Computed values

ilmenite FeO3Ti, on the r2SCAN+U structure by r²SCAN with its own U and V → local spin moment on Fe 3.46 μ_B [lab value: ordered moment = 4 μB (ilmenite, for Fe)]